Computed values

an N vacancy in the near-interface region of Si3N4 on polar-face GaN (1.4 Å deep in GaN from interface 1, the Ga-polar (0001) face of GaN in contact with Si3N4, 4-fold Ga coordinated) was studied in HSE (remark: one site in one model; a metastable level; this method missed its lab check), where its vertical trap level above E_V of GaN, charge state +2 → +1 equals 1.35 eV, its energy gained by relaxing the defect in charge state +1 from the geometry of charge state +2 equals 0.99 eV and its 1D configuration coordinate offset ΔQ, charge states +2/+1 equals 3.6 amu^½ Å. a Ga vacancy near the interface of Al2O3 on GaN(0001) (6.1 Å into the GaN from interface 1 (Ga-face (0001) GaN against Al2O3), site bonded to 4 N) was studied in HSE (remark: one site in one model; this method missed its lab check), where its vertical trap level above E_V of GaN, charge state -1 → -2 equals 2.43 eV, its energy gained by relaxing the defect in charge state -2 from the geometry of charge state -1 equals 0.61 eV, its vertical trap level above E_V of GaN, charge state -2 → -1 equals 1.25 eV, its energy gained by relaxing the defect in charge state -1 from the geometry of charge state -2 equals 0.56 eV and its 1D configuration coordinate offset ΔQ, charge states -1/-2 equals 1.9 amu^½ Å. Within HSE, a near-interface H_i at the GaN(0001)/pseudomorphic Al0.25Ga0.75N interface (defect 5.3 Å deep in GaN from interface 1, gallium face (0001) in contact with Al0.25Ga0.75N, attached to 1 N when its charge is +1 and 3 Ga when it is -1) (remark: one site in one model; a metastable level; this method missed its lab check) is found to have a vertical trap level above E_V of GaN, charge state 0 → -1 of 3.08 eV, an energy gained by relaxing the defect in charge state -1 from the geometry of charge state 0 of 1.06 eV, a vertical trap level above E_V of GaN, charge state -1 → 0 of 1.13 eV, an energy gained by relaxing the defect in charge state 0 from the geometry of charge state -1 of 0.89 eV and a 1D configuration coordinate offset ΔQ, charge states 0/-1 of 2.2 amu^½ Å.